DFT results

With PBEsol, we obtain for ordered CdS0.6Se0.4 in R3m a unit cell dimension a of 4.195 angstrom, a cell parameter along the c axis of 51.43 angstrom, a density of 5.186 g/cm3, an average distance from each atom to its closest neighbor of 2.555 angstrom, a shortest bond length from S to its first coordination sphere of 2.524 angstrom and a distance from sulfur to the furthest atom in its first coordination sphere of 2.547 angstrom.

With PBEsol, we obtain for CoWP in Pnma (+1% uniaxial strain along [010], other dimensions held) a density of states within about 0.4 eV of the Fermi energy of 0.616 states/eV per atom, a ΔE vs. the undeformed cell of 1.408 meV atom⁻¹ and an axial stress under uniaxial loading (tensile positive) of 3.981 GPa.

Calculations on CuH4CoO4 in P-1 (under uniaxial strain of +1.6% in the [100] direction) with r2SCAN+rVV10 yield a net magnetization of 0.40 μ_B/atom.

Calculations on WTi3Si8 in Amm2 with SevenNet-0 (machine-learned potential) yield an E_f of -0.45 eV/atom.

Calculations on vanadium(IV) oxide (VO2) in Pnnm (using the MnO2 cell parameters) with PBEsol yield an average distance from each atom to its closest neighbor of 1.856 angstrom and a mean distance d_avg of the 6 nearest atoms from the V site of 1.874 angstrom.

Calculations on AgSrOF in P4/nmm with PBE yield a density of 5.970 g/cm3, an average distance from each atom to its closest neighbor of 2.496 angstrom, a unit cell dimension a of 3.833 angstrom, a cell parameter along the c axis of 8.728 angstrom and a mean distance d_avg of the 4 nearest atoms from the Sr site of 2.451 angstrom.

With PBEsol, we obtain for Li2Mg4CoAu in R-3m (+2.4% uniaxial strain along [0001]) a unit cell dimension a of 4.497 angstrom, a cell parameter along the c axis of 22.75 angstrom, a density of 4.590 g/cm3, an average distance from each atom to its closest neighbor of 2.736 angstrom, a shortest bond length from Li to its first coordination sphere of 2.724 angstrom and a distance from lithium to the furthest atom in its first coordination sphere of 3.219 angstrom.

Calculations on MnMgTe2 in Cm (uniaxial strain ∥ [001]: +2.25%, transverse dimensions constant) with SevenNet-l3i5 (machine-learned potential) yield a ΔE vs. the undeformed cell of 3.388 meV atom⁻¹ and an axial stress under uniaxial loading (tensile positive) of 1.414 GPa.

With LDA, we obtain for NiPdPtFe in Pmmm (+1.5% (010) biaxial strain, out-of-plane dimension fixed) a density of states within about 0.2 eV of the Fermi energy of 0.952 states/eV per atom, a mean Fermi velocity ⟨v_F⟩ of 3.034 10⁵ m/s, an electron spin polarization in an energy window around E_F of -57.54 %, a largest single-site spin moment (m_max) of 3.146 Bohr magnetons, a ΔE vs. the undeformed cell of 9.014 meV atom⁻¹ and an average of the two in-plane principal stresses (tension taken as positive) of 7.385 GPa.

Experimentally, unstrained SiC (4H, P63mc) has a static permittivity of 10. With PBEsol, we obtain for 4H-carborundum (-0.8% (0001) biaxial strain) a total (electronic + ionic) dielectric constant of 10.5.

With LDA, we obtain for ordered Zr0.5Ti0.5O2 in P21 (under uniaxial strain of -3% in the [010] direction) (remark: doubtful) a hole effective mass (harmonic mean over directions) of 1.960 m0.

With WC, we obtain for TaS4 in P4/mcc an E_f of -0.66 eV/atom.

Calculations on ordered FeCo2In0.5Al0.5 in R-3m (+1.2% (0001) biaxial strain) with PBEsol (remark: doubtful) yield a density of states within about 0.2 eV of the Fermi energy of 0.291 states/eV per atom and an electron spin polarization in an energy window around E_F of 47.78 %.

Calculations on a two-dimensional structure of VWSe3Te with PBE yield an average distance from each atom to its closest neighbor of 2.556 angstrom, a thickness d from the bottommost to the topmost atom of 3.485 angstrom, a unit cell dimension a of 3.383 angstrom, a b lattice parameter of 5.894 angstrom and a mean distance d_avg of the 6 nearest atoms from the V site of 2.554 angstrom.

With LAK, we obtain for BeNi in Pm-3m (+0.8% biaxial strain in the (001) plane) a density of states within about 0.2 eV of the Fermi energy of 0.440 states/eV per atom, a mean Fermi velocity ⟨v_F⟩ of 4.531 10⁵ m/s, a ΔE vs. the undeformed cell of 0.653 meV atom⁻¹ and an average of the two in-plane principal stresses (tension taken as positive) of 1.573 GPa.

With PBE+U, we obtain for Sr3V2O6 in C2/m an E_f of -2.85 eV/atom.

With MACE-MPA-0 (machine-learned potential), we obtain for Zn6GaAl3O12 in Cm (-2% uniaxial strain along [001]) a volume per atom of 11.0 Å3/atom.

With LDA, we obtain for NiInSn in Cm a density of 8.644 g/cm3, an average distance from each atom to its closest neighbor of 2.613 angstrom, a unit cell dimension a of 14.26 angstrom, a b lattice parameter of 4.277 angstrom, a cell parameter along the c axis of 6.090 angstrom and a conventional unit cell angle β of 115.0 °.

Calculations on Zn2Au in I4/mmm (uniaxial strain ∥ [110]: +2.25%, transverse dimensions constant) with PBEsol yield a lowest optical phonon frequency at Γ (imaginary shown as negative) of 98.75 cm⁻¹.

With PBE, we obtain for a sheet of SnWS4 a work function of 5.53 eV.

Calculations on Ta6PtAl in P-4m2 (on the lattice of Mo6PtAl) with PBEsol yield a density of states within about 0.4 eV of the Fermi energy of 0.791 states/eV per atom.

Calculations on a two-dimensional structure of PtSSe (in-plane strain: +2%, biaxial) with MS2 (remark: doubtful) yield a CBM depth below vacuum of 4.86 eV.

With SevenNet-0 (machine-learned potential), we obtain for Al2ScLuO6 in P4/mmm a G_H of 104.2 GPa, a polycrystalline Young's modulus (Hill) of 270.1 GPa, an elastic stiffness constant C11 of 407.5 GPa, an elastic stiffness constant C12 of 127.9 GPa, an elastic stiffness constant C13 of 126.6 GPa and an elastic stiffness constant C33 of 405.4 GPa.

With SevenNet-0+D3(BJ) (machine-learned potential), we obtain for ordered Mg0.4Cd0.2Zn0.4O in R3m a lowest optical phonon frequency at Γ (imaginary shown as negative) of 42.04 cm⁻¹.

Calculations on Al2CuTi3 in P2/m with MACE-MPA-0 (machine-learned potential) yield an E_f of -0.28 eV/atom.

Calculations on a two-dimensional structure of ordered WS1.5Se0.5 (+3% uniaxial strain along the shortest lattice vector) with LDA yield a computed energy gap of 1.76 eV.

Calculations on Sr2ZnTeO6 in C2/m (+1.5% biaxial strain in the (001) plane, other dimensions held) with PBEsol (remark: doubtful) yield a hole effective mass (harmonic mean over directions) of 1.820 m0.

Calculations on WTa in I41/amd with PBE yield an E_f of -0.05 eV/atom.

Calculations on Ca3S2Se in P-6m2 with SCAN yield a volume per atom of 24.4 Å3/atom.

Calculations on ordered Ge0.5Si2.5N4 in R-3m (-1% (0001) biaxial strain) with PBEsol yield a computed minimum direct band gap of 2.473 eV.

Calculations on HfCe3O8 in P4/mmm (under 4.5 GPa) with LAK (remark: doubtful) yield a m_e* of 8.53 m0.

With LDA, we obtain for ordered Sn0.625Ge0.375O in Cm (remark: doubtful: the cell's symmetry or starting geometry may have kept it from a lower structure) a computed energy gap of 1.27 eV.